PBE+D3(BJ) predicts that a freestanding sheet of MoSeTe in No. 8 (2L) has a ⟨d_NN⟩ of 2.592 angstrom, a height difference Δz between the highest and lowest atoms of 10.23 angstrom and an avg. interlayer spacing of 6.561 angstrom.
GGA-PBE gives the (001) surface of In in Im-3m (11.5 Å film) a ⟨d_NN⟩ of 3.266 angstrom, a film thickness (nucleus to nucleus) of 9.284 angstrom and a min. internuclear distance of 3.265 angstrom.
GGA-PBEsol gives the (100) surface of GeSiO₄ in No. 31 (film 7.0 angstroms in thickness) a ⟨d_NN⟩ of 1.762 angstrom, a film thickness (nucleus to nucleus) of 6.127 angstrom and a min. internuclear distance of 1.652 angstrom.
r2SCAN+D3(BJ) predicts that a sheet of Bi2S3 in R-3m (1 layer) has a ⟨d_NN⟩ of 2.773 angstrom, a height difference Δz between the highest and lowest atoms of 6.618 angstrom and a unit-cell parameter a of 4.005 angstrom.
GGA-PBEsol predicts that the (010) surface of SnGeSeTe in No. 160 (film 8.4 angstroms in thickness) has a ⟨d_NN⟩ of 2.678 angstrom, a film thickness (nucleus to nucleus) of 6.445 angstrom and a min. internuclear distance of 2.583 angstrom.
rev-vdW-DF2 predicts that a sheet of Sn2SeTe in C2/m (1 layer) has a ⟨d_NN⟩ of 2.821 angstrom, a height difference Δz between the highest and lowest atoms of 3.230 angstrom, a unit-cell parameter a of 4.421 angstrom and a length of lattice vector b of 8.811 angstrom.
GGA-PBEsol predicts that a freestanding sheet of Pd₂Pt₂TeSe₃S₄ has a ⟨d_NN⟩ of 2.299 angstrom, a height difference Δz between the highest and lowest atoms of 1.912 angstrom, a unit-cell parameter a of 7.846 angstrom, a length of lattice vector b of 7.991 angstrom, an avg. distance from Se to its 3 NNs of 2.427 angstrom and an avg. distance from Te to its 3 NNs of 2.549 angstrom.
GGA-PBEsol predicts that the (110) surface of Na₃Li₃Cl₄I₂ in No. 10 (film 3.5 angstroms in thickness) has a ⟨d_NN⟩ of 2.437 angstrom, a film thickness (nucleus to nucleus) of 2.846 angstrom and a min. internuclear distance of 2.196 angstrom.
GGA-PBE gives the (112̄0) surface of alpha-lithium aluminate in No. 166 (film 5.7 angstroms in thickness) a ⟨d_NN⟩ of 1.850 angstrom, a film thickness (nucleus to nucleus) of 4.286 angstrom and a min. internuclear distance of 1.773 angstrom.
r²SCAN gives the (010) surface of HZO in No. 7 (film 10.1 angstroms in thickness) a ⟨d_NN⟩ of 2.056 angstrom, a film thickness (nucleus to nucleus) of 9.283 angstrom and a min. internuclear distance of 1.960 angstrom.
GGA-PBEsol predicts that the (110) surface of β-cobalt (film 8.6 angstroms in thickness) has a ⟨d_NN⟩ of 2.358 angstrom, a film thickness (nucleus to nucleus) of 7.121 angstrom and a min. internuclear distance of 2.329 angstrom.
GGA-PBEsol gives the (112̄0) surface of palladium(II) selenide in No. 194 (film 3.8 angstroms in thickness) a ⟨d_NN⟩ of 2.473 angstrom, a film thickness (nucleus to nucleus) of 2.356 angstrom and a min. internuclear distance of 2.473 angstrom.